DFT results

single N$_{2}$ molecule in an interstitial position in low-density (5.53 g/cm³) amorphous InGaZnO$_{4}$ by HSE06 (relaxed in HSE06) (remark: a learned potential made the glass; not checked against measurements; a lower hop is often missed; one hop doesn't show how mobile it is) -> standard deviation over sites beside voids of the lowest single-hop barrier (charge 0, N2 moves to another place) 1.10 eV